Calculations on Ge on W's site in 2H-WS2 in P63/mmc with r2SCAN+rVV10 yield a Bader charge on Ge for defect charge state q = -1 of 1.26 e and a Bader charge on Ge for defect charge state q = -2 of 1.28 e. Calculations on the reaction Ge (adatom) + In (top layer) → Ge (top layer) + In (adatom) (incorporation of an adatom) on clean InN(10-10) surface (surface cell area 1.61 nm²) with r2SCAN+rVV10 (remark: includes a rearrangement of the surface) yield a Bader charge of the Ge atom (as an adatom) of 0.74 e and a Bader charge of the Ge atom (in the top layer) of 1.21 e. With r²SCAN, we obtain for substitutional germanium on the cadmium site (GeCd) in zinc-blende CdS (remark: this charge state isn't settled) a Bader charge on Ge for defect charge state q = +2 of 1.45 e and a Bader charge on Ge for defect charge state q = 0 of 0.91 e. Calculations on substitutional germanium on the arsenic site (GeAs) in AlAs with r²SCAN yield a Bader charge on Ge for defect charge state q = +1 of -1.73 e and a Bader charge on Ge for defect charge state q = -1 of -2.40 e. With r²SCAN, we obtain for substitutional germanium on the carbon site (GeC) in Si2CN4 in Aea2 (remark: this charge state isn't settled) a Bader charge on Ge for defect charge state q = -4 of 1.65 e. With r2SCAN+rVV10, we obtain for a neutral Ge atom on Si's site in (000-1)-oriented 4H-SiC with its surface capped by H atoms (0.98 nm² surface cell) (remark: charges from the smooth valence density) a Bader charge of the Ge atom (in the second atomic layer) of 1.51 e, a Bader charge of the Ge atom (in the fourth atomic layer) of 1.52 e and a Bader charge of the Ge atom (in the sixth atomic layer) of 1.49 e. Calculations on substitutional germanium on the zirconium site (GeZr) in polar orthorhombic ZrO2 with r²SCAN yield a Bader charge on Ge for defect charge state q = +2 of 2.54 e, a Bader charge on Ge for defect charge state q = 0 of 2.49 e and a Bader charge on Ge for defect charge state q = -2 of 1.42 e. Calculations on substitutional germanium on the gallium site (GeGa) in GaP with r²SCAN yield a Bader charge on Ge for defect charge state q = +1 of 0.78 e.